Relaxed structures from a DFT study of Cu on Al's site at the Sb core of the 30° Shockley partial in AlSb (F-43m)

They can include metastable forms and reference structures, such as a clean host or a free molecule. Learned potentials proposed many of the starting structures, and made any amorphous part.

The defect in the dipole's cell (Al287CuSb288), relaxed in r2SCAN:
576
Lattice="23.3494 -21.4254 1.0394 22.1577 21.4254 -0.9375 0 0 17.4789" pbc="T T T"
Sb 13.611 10.242 -0.407
Al 16.151 11.123 -0.27
Al 31.299 11.157 -0.324
Sb 18.729 6.682 -0.221
Sb 26.312 6.672 -0.182
Al 21.258 7.562 -0.182
Al 28.827 7.562 -0.238
Sb 21.229 10.237 -0.195
Sb 28.795 10.236 -0.24
Al 23.755 11.125 -0.187
Sb 16.182 13.809 -0.239
Al 18.721 14.695 -0.161
Al 26.277 14.694 -0.176
Al 26.385 3.998 -0.122
Sb 23.758 13.8 -0.146
Sb 18.792 17.374 -0.065
Sb 26.306 17.368 -0.09
Al 16.571 0.434 0.018
Al 24.002 0.434 0.035
Al 21.331 18.281 -0.037
Al 29.271 -3.119 0.249
Al 14.14 -3.062 0.349
Sb 14.103 -0.365 0.254
Sb 34.464 -3.911 0.413
Al 11.688 -6.815 0.522
Al 34.443 -6.618 0.519
Sb 11.721 -4.176 0.547
Sb 9.145 -7.61 0.651
Al 6.653 -3.14 0.781
Al 37.023 -3.068 0.906
Sb 6.708 -0.454 0.936
Al 4.258 0.484 1.048
Sb 44.9 -0.462 1.168
Al 42.401 0.448 1.235
Sb 4.605 3.142 1.318
Sb 37.194 -0.406 1.371
Al 7.176 4.005 1.393
Sb 7.236 6.687 1.491
Al 37.578 4.083 1.618
Sb 12.393 2.944 1.749
Sb 37.621 6.747 1.661
Al 9.791 7.533 1.691
Sb 35.073 3.26 1.809
Al 32.586 7.626 1.807
Sb 32.57 10.289 1.836
Al 12.342 11.162 1.754
Al 14.911 3.918 1.919
Sb 14.888 6.629 1.851
Sb 30.095 6.683 1.938
Al 17.427 7.536 1.949
Sb 17.418 10.224 1.927
Al 30.159 4.005 2.002
Sb 22.525 6.671 2.011
Al 25.048 7.559 2.003
Sb 25.017 10.234 1.994
Al 19.954 11.116 1.987
Al 27.536 11.125 1.953
Sb 19.973 13.798 2.027
Sb 27.532 13.8 1.99
Al 22.503 14.693 2.048
Sb 10.538 -0.535 2.096
Sb 32.743 -0.453 2.117
Sb 20.072 3.111 2.059
Sb 27.653 3.108 2.066
Al 22.595 3.997 2.075
Sb 22.559 17.372 2.142
Al 25.085 18.281 2.12
Sb 25.304 -0.459 2.215
Al 20.235 0.441 2.239
Al 27.814 0.435 2.177
Sb 17.731 -0.447 2.281
Cu 12.851 0.462 2.326
Sb 20.399 -18.296 2.397
Al 22.92 -17.39 2.358
Sb 22.992 -14.715 2.444
Sb 22.931 -4.014 2.375
Al 17.878 -3.117 2.41
Al 25.452 -3.129 2.378
Al 17.973 -13.8 2.51
Al 25.521 -13.824 2.451
Sb 17.978 -11.129 2.54
Sb 25.547 -11.147 2.483
Al 28.08 -10.262 2.527
Al 20.496 -10.245 2.488
Sb 20.473 -7.573 2.471
Sb 28.073 -7.583 2.498
Al 22.993 -6.687 2.45
Sb 15.373 -4.007 2.522
Sb 30.566 -4.013 2.476
Al 33.091 -3.079 2.53
Al 15.422 -6.684 2.562
Al 30.606 -6.692 2.577
Al 35.054 0.72 2.621
Sb 33.165 -11.189 2.683
Al 12.936 -10.274 2.681
Sb 12.924 -7.607 2.721
Sb 35.715 -7.562 2.735
Al 10.422 -3.178 2.653
Al 7.888 -6.728 2.85
Sb 7.912 -4.059 2.916
Al 38.263 -6.706 2.974
Al 8.18 0.431 3.012
Sb 38.324 -4.023 3.067
Al 40.886 -3.145 3.166
Sb 3.082 -0.461 3.24
Al 0.59 0.457 3.303
Sb 41.15 -0.474 3.4
Al 38.653 0.401 3.507
Sb 8.479 3.071 3.565
Sb 38.802 3.104 3.753
Al 11.08 3.832 3.886
Sb 11.077 6.567 3.889
Al 36.366 7.617 3.865
Al 33.868 4.18 4.005
Sb 33.829 6.822 3.999
Al 13.601 7.522 4.013
Sb 13.608 10.228 3.959
Al 31.309 11.147 4.041
Sb 18.712 6.659 4.149
Al 28.832 7.57 4.128
Sb 28.797 10.243 4.127
Al 16.145 11.123 4.101
Sb 16.17 13.812 4.133
Sb 16.23 3.079 4.152
Sb 31.426 3.107 4.174
Al 18.764 3.979 4.22
Al 26.385 3.997 4.244
Sb 26.318 6.672 4.185
Al 21.244 7.55 4.187
Sb 21.226 10.229 4.173
Al 23.753 11.122 4.182
Sb 23.766 13.8 4.22
Al 18.71 14.693 4.214
Al 26.289 14.698 4.191
Al 31.521 0.41 4.327
Sb 23.873 3.107 4.269
Sb 18.77 17.373 4.316
Sb 26.342 17.376 4.274
Al 21.307 18.279 4.339
Sb 21.537 -0.455 4.412
Sb 29.021 -0.462 4.407
Al 16.347 0.405 4.42
Al 24.041 0.437 4.392
Sb 24.162 -18.29 4.539
Sb 13.812 -0.492 4.481
Al 19.145 -17.397 4.598
Al 26.7 -17.387 4.551
Sb 26.779 -14.71 4.64
Al 21.732 -13.821 4.637
Sb 24.259 -7.58 4.644
Sb 19.153 -4.018 4.59
Sb 26.732 -4.024 4.586
Al 21.662 -3.126 4.553
Al 29.257 -3.125 4.627
Sb 19.213 -14.716 4.678
Al 29.321 -13.828 4.705
Sb 21.751 -11.144 4.671
Sb 29.358 -11.144 4.725
Al 24.276 -10.256 4.665
Al 16.721 -10.247 4.736
Sb 16.698 -7.577 4.729
Al 19.212 -6.688 4.66
Al 26.788 -6.698 4.669
Al 14.123 -3.12 4.726
Sb 14.213 -11.15 4.834
Al 31.9 -10.261 4.842
Sb 31.917 -7.563 4.785
Sb 34.483 -3.911 4.777
Al 11.63 -6.68 4.891
Al 34.45 -6.619 4.886
Sb 11.602 -3.985 4.906
Sb 9.133 -7.609 5.019
Al 6.712 -3.151 5.144
Al 35.114 0.719 5.236
Al 37.065 -3.101 5.256
Sb 6.966 -0.471 5.252
Al 4.443 0.453 5.384
Sb 44.819 -0.463 5.564
Al 42.322 0.45 5.642
Sb 37.429 -0.473 5.718
Sb 4.632 3.126 5.68
Al 7.191 3.999 5.741
Sb 7.245 6.681 5.848
Al 37.604 4.086 5.956
Sb 37.628 6.748 6.031
Al 9.8 7.518 6.043
Sb 35.115 3.237 6.135
Al 12.343 11.159 6.12
Sb 12.391 3.008 6.189
Sb 14.892 6.644 6.229
Al 32.578 7.632 6.21
Sb 32.564 10.29 6.219
Al 14.929 3.954 6.306
Al 30.147 4.008 6.34
Sb 30.087 6.684 6.307
Al 17.429 7.545 6.319
Sb 17.423 10.228 6.294
Al 27.528 11.11 6.324
Sb 20.071 3.107 6.422
Sb 27.644 3.107 6.436
Al 22.593 3.992 6.442
Sb 22.523 6.667 6.378
Al 25.044 7.552 6.369
Sb 25.009 10.225 6.362
Al 19.957 11.118 6.355
Sb 19.98 13.797 6.392
Sb 27.515 13.78 6.366
Al 22.508 14.694 6.412
Sb 32.961 -0.394 6.469
Sb 22.568 17.372 6.5
Al 25.092 18.285 6.475
Sb 17.745 -0.463 6.574
Sb 25.272 -0.463 6.607
Al 20.247 0.437 6.566
Al 27.771 0.434 6.578
Al 22.907 -17.389 6.733
Sb 20.382 -18.294 6.773
Sb 22.985 -14.712 6.816
Al 25.514 -13.816 6.823
Sb 20.47 -7.574 6.849
Al 22.99 -6.69 6.825
Sb 22.927 -4.017 6.753
Sb 30.591 -3.992 6.84
Al 17.884 -3.129 6.768
Al 25.447 -3.133 6.753
Al 12.682 0.376 6.767
Al 17.978 -13.798 6.877
Sb 17.978 -11.127 6.916
Sb 25.547 -11.139 6.853
Al 28.081 -10.254 6.899
Al 20.495 -10.246 6.862
Sb 28.082 -7.573 6.867
Al 15.432 -6.719 6.925
Al 30.618 -6.677 6.944
Sb 15.391 -4.054 6.875
Al 33.122 -3.046 6.886
Sb 33.17 -11.202 7.043
Al 12.934 -10.286 7.02
Sb 12.925 -7.626 7.018
Sb 35.711 -7.564 7.106
Al 7.868 -6.763 7.228
Al 10.38 -3.28 7.207
Sb 7.866 -4.104 7.321
Al 38.257 -6.703 7.355
Sb 38.305 -4.018 7.464
Al 40.864 -3.135 7.55
Sb 3.12 -0.455 7.536
Al 0.624 0.458 7.621
Al 8.004 0.477 7.563
Sb 10.376 -0.663 7.82
Sb 41.055 -0.457 7.823
Sb 8.459 3.109 7.95
Al 38.55 0.475 7.967
Sb 38.783 3.152 8.139
Al 36.361 7.622 8.234
Al 11.06 3.905 8.298
Al 33.866 4.06 8.349
Sb 11.065 6.609 8.273
Sb 13.611 10.241 8.33
Sb 33.852 6.732 8.358
Al 13.602 7.543 8.385
Al 31.293 11.142 8.415
Sb 16.268 3.104 8.526
Sb 31.391 3.134 8.532
Sb 18.725 6.677 8.518
Al 28.822 7.554 8.502
Sb 21.227 10.235 8.544
Sb 28.789 10.226 8.499
Al 16.152 11.125 8.469
Sb 16.182 13.809 8.499
Al 31.608 0.47 8.613
Sb 23.866 3.104 8.64
Al 18.791 4.003 8.589
Al 26.381 3.994 8.617
Sb 26.307 6.667 8.557
Al 21.254 7.559 8.557
Al 23.752 11.121 8.552
Sb 23.754 13.797 8.592
Al 18.721 14.695 8.579
Al 26.273 14.689 8.563
Sb 26.3 17.364 8.648
Sb 29.101 -0.453 8.74
Sb 18.791 17.374 8.674
Al 21.33 18.282 8.703
Sb 21.484 -0.454 8.79
Al 16.567 0.446 8.773
Al 23.997 0.432 8.772
Sb 24.171 -18.29 8.899
Al 26.709 -17.39 8.907
Al 21.649 -3.125 8.925
Sb 14.113 -0.496 8.879
Al 19.142 -17.389 8.977
Sb 26.783 -14.713 9
Al 21.731 -13.819 9.01
Sb 21.753 -11.143 9.042
Al 24.278 -10.253 9.036
Sb 24.266 -7.577 9.014
Al 19.198 -6.689 9.033
Al 26.795 -6.692 9.037
Sb 19.138 -4.016 8.966
Sb 26.743 -4.016 8.953
Al 29.272 -3.12 8.989
Sb 19.21 -14.71 9.053
Al 29.327 -13.837 9.068
Sb 29.36 -11.152 9.092
Al 16.709 -10.254 9.113
Sb 16.684 -7.585 9.113
Al 14.147 -3.172 9.063
Sb 14.19 -11.134 9.208
Al 31.902 -10.27 9.206
Sb 31.914 -7.571 9.152
Sb 34.465 -3.914 9.151
Al 11.686 -6.863 9.254
Al 34.444 -6.621 9.257
Sb 11.713 -4.235 9.266
Sb 9.136 -7.629 9.389
Al 6.647 -3.15 9.52
Al 37.024 -3.068 9.645
Sb 6.698 -0.458 9.681
Al 4.25 0.484 9.789
Sb 44.896 -0.462 9.909
Al 42.399 0.448 9.974
Sb 37.193 -0.406 10.109
Sb 4.607 3.142 10.058
Al 7.179 4.007 10.131
Sb 7.236 6.688 10.229
Al 37.576 4.084 10.358
Sb 37.618 6.747 10.404
Al 9.791 7.539 10.426
Sb 12.437 3.067 10.549
Sb 35.071 3.259 10.55
Al 32.585 7.623 10.548
Al 12.344 11.166 10.491
Sb 14.909 6.676 10.595
Sb 32.568 10.283 10.577
Sb 10.437 -0.669 10.746
Al 14.965 3.996 10.676
Al 30.158 4.003 10.742
Sb 30.093 6.68 10.678
Al 17.444 7.563 10.69
Al 25.045 7.556 10.743
Sb 17.429 10.243 10.667
Sb 25.012 10.229 10.733
Al 19.962 11.127 10.726
Al 27.53 11.116 10.693
Sb 27.522 13.787 10.73
Sb 20.073 3.113 10.797
Sb 27.653 3.107 10.804
Al 22.595 3.997 10.814
Sb 22.524 6.67 10.75
Sb 19.978 13.806 10.767
Al 22.507 14.698 10.788
Sb 32.743 -0.455 10.856
Al 27.814 0.434 10.914
Sb 22.561 17.374 10.882
Al 25.086 18.282 10.86
Sb 25.304 -0.46 10.951
Sb 17.73 -0.45 11.022
Al 12.825 0.444 11.002
Al 20.235 0.444 10.976
Sb 20.397 -18.296 11.137
Al 22.918 -17.39 11.098
Sb 22.932 -4.015 11.117
Al 17.878 -3.122 11.15
Al 25.453 -3.13 11.118
Sb 22.99 -14.714 11.183
Al 25.52 -13.824 11.19
Sb 25.547 -11.147 11.222
Al 20.494 -10.247 11.23
Sb 20.472 -7.575 11.214
Sb 28.073 -7.583 11.237
Al 22.992 -6.688 11.191
Sb 30.567 -4.015 11.214
Al 17.971 -13.8 11.254
Sb 17.975 -11.129 11.289
Al 28.08 -10.261 11.266
Al 15.421 -6.7 11.307
Al 30.607 -6.694 11.314
Sb 15.378 -4.027 11.266
Al 33.092 -3.08 11.268
Sb 33.166 -11.187 11.419
Al 12.935 -10.28 11.425
Al 10.404 -3.279 11.38
Al 35.054 0.72 11.36
Sb 12.92 -7.618 11.467
Sb 35.716 -7.56 11.474
Al 7.875 -6.752 11.589
Al 38.265 -6.703 11.713
Sb 7.888 -4.089 11.655
Sb 38.325 -4.022 11.807
Al 8.164 0.456 11.75
Al 40.887 -3.144 11.906
Sb 3.081 -0.461 11.982
Al 0.589 0.457 12.043
Sb 41.15 -0.473 12.14
Al 38.652 0.401 12.248
Sb 8.5 3.084 12.3
Sb 38.8 3.103 12.493
Sb 11.073 6.613 12.641
Al 36.364 7.62 12.609
Al 11.082 3.906 12.671
Al 33.867 4.182 12.745
Sb 33.828 6.822 12.74
Sb 13.611 10.246 12.702
Al 13.607 7.549 12.757
Al 16.15 11.134 12.841
Al 31.31 11.148 12.781
Sb 16.254 3.112 12.904
Sb 31.426 3.107 12.914
Sb 18.723 6.674 12.89
Sb 26.319 6.673 12.925
Al 21.253 7.56 12.928
Al 28.833 7.571 12.867
Sb 21.231 10.236 12.913
Sb 28.799 10.243 12.868
Al 23.757 11.127 12.922
Sb 16.173 13.82 12.874
Al 26.291 14.7 12.932
Sb 23.876 3.109 13.007
Al 18.788 3.998 12.965
Al 26.387 3.999 12.983
Sb 23.769 13.804 12.961
Al 18.714 14.698 12.954
Sb 26.346 17.379 13.014
Sb 21.545 -0.454 13.145
Sb 29.021 -0.463 13.145
Al 24.045 0.438 13.127
Al 31.52 0.41 13.065
Sb 18.773 17.376 13.056
Al 21.31 18.281 13.079
Al 16.405 0.447 13.176
Sb 24.162 -18.29 13.277
Al 19.143 -17.397 13.338
Al 26.7 -17.387 13.29
Sb 19.152 -4.018 13.33
Sb 26.733 -4.024 13.326
Al 21.662 -3.124 13.292
Sb 13.876 -0.454 13.323
Sb 19.213 -14.717 13.42
Sb 26.779 -14.71 13.378
Al 21.732 -13.821 13.377
Al 29.32 -13.825 13.443
Sb 21.752 -11.145 13.411
Al 24.277 -10.256 13.404
Sb 24.261 -7.581 13.384
Al 19.209 -6.688 13.4
Al 26.789 -6.698 13.408
Al 14.099 -3.121 13.438
Al 29.258 -3.126 13.365
Sb 29.359 -11.142 13.463
Al 16.716 -10.24 13.485
Sb 16.692 -7.567 13.484
Sb 31.917 -7.56 13.523
Sb 34.484 -3.909 13.516
Sb 14.211 -11.147 13.582
Al 31.9 -10.255 13.578
Al 11.626 -6.673 13.634
Al 34.452 -6.617 13.624
Sb 11.589 -3.977 13.661
Sb 9.133 -7.61 13.759
Al 6.716 -3.152 13.887
Al 37.065 -3.1 13.995
Sb 6.982 -0.47 13.994
Al 35.113 0.719 13.976
Al 4.453 0.453 14.12
Sb 44.82 -0.462 14.304
Al 42.323 0.45 14.381
Sb 4.635 3.128 14.416
Sb 37.428 -0.474 14.459
Al 7.192 4.003 14.481
Sb 7.245 6.686 14.584
Al 37.603 4.085 14.696
Sb 37.629 6.748 14.771
Al 9.793 7.548 14.787
Sb 12.393 3.048 14.941
Sb 35.115 3.237 14.875
Al 12.343 11.168 14.862
Sb 14.898 6.661 14.969
Sb 30.089 6.688 15.047
Al 32.58 7.638 14.951
Sb 17.426 10.237 15.034
Sb 32.567 10.297 14.961
Al 14.938 3.974 15.059
Al 30.148 4.011 15.079
Sb 22.53 6.673 15.118
Al 17.435 7.555 15.059
Al 25.05 7.558 15.109
Sb 25.015 10.231 15.103
Al 19.961 11.123 15.094
Al 27.533 11.118 15.064
Sb 19.983 13.801 15.132
Sb 27.522 13.788 15.106
Sb 32.959 -0.393 15.209
Sb 20.086 3.116 15.165
Sb 27.646 3.109 15.175
Al 22.604 4 15.182
Al 22.511 14.698 15.153
Sb 22.572 17.375 15.24
Al 25.097 18.288 15.215
Sb 17.78 -0.456 15.31
Sb 25.273 -0.461 15.345
Al 20.27 0.446 15.304
Al 27.772 0.435 15.317
Sb 20.383 -18.295 15.511
Al 22.907 -17.389 15.471
Sb 22.928 -4.016 15.491
Al 17.877 -3.123 15.503
Al 25.447 -3.131 15.491
Sb 22.987 -14.713 15.554
Al 17.978 -13.797 15.618
Al 25.515 -13.816 15.563
Sb 25.549 -11.139 15.592
Al 28.083 -10.253 15.639
Al 20.497 -10.245 15.601
Sb 20.471 -7.573 15.588
Sb 28.083 -7.573 15.607
Al 22.991 -6.689 15.563
Sb 15.366 -3.994 15.623
Sb 30.591 -3.991 15.58
Al 33.122 -3.044 15.625
Al 12.702 0.443 15.601
Sb 17.979 -11.125 15.657
Al 15.42 -6.675 15.671
Al 30.619 -6.676 15.683
Sb 33.166 -11.18 15.786
Al 12.934 -10.269 15.765
Sb 12.921 -7.602 15.768
Sb 35.712 -7.557 15.848
Al 7.875 -6.75 15.968
Al 10.382 -3.222 15.968
Al 38.258 -6.7 16.096
Sb 7.879 -4.091 16.063
Sb 38.306 -4.016 16.205
Al 40.866 -3.135 16.289
Sb 3.127 -0.453 16.273
Al 8.026 0.487 16.306
Al 0.63 0.458 16.359
Sb 10.398 -0.617 16.61
Sb 41.057 -0.457 16.563
Al 38.551 0.474 16.706
Sb 8.457 3.123 16.686
Sb 38.784 3.151 16.878
Sb 11.059 6.631 17.007
Al 36.362 7.624 16.973
Al 11.054 3.927 17.057
Al 33.866 4.061 17.088
Sb 33.853 6.735 17.097
Al 13.599 7.542 17.127
Sb 16.282 3.103 17.261
Sb 31.391 3.136 17.272
Al 18.799 4.008 17.328
Al 31.607 0.472 17.353
Sb 23.871 3.107 17.382
Sb 21.492 -0.451 17.533
Sb 29.1 -0.451 17.481
Sb 24.173 -18.29 17.637
Al 26.711 -17.39 17.646
Al 19.144 -17.391 17.716
Sb 26.785 -14.713 17.739
Al 21.733 -13.819 17.749
Sb 19.135 -4.01 17.701
Sb 26.743 -4.015 17.692
Al 21.648 -3.122 17.661
Sb 19.213 -14.712 17.791
Al 29.328 -13.838 17.808
Sb 29.36 -11.151 17.832
Sb 21.756 -11.143 17.78
Al 24.28 -10.253 17.775
Al 16.708 -10.243 17.849
Sb 16.681 -7.568 17.845
Sb 24.267 -7.577 17.753
Al 19.198 -6.683 17.77
Al 26.795 -6.691 17.776
Sb 14.192 -11.129 17.945
Al 31.899 -10.262 17.95
Sb 31.912 -7.565 17.896
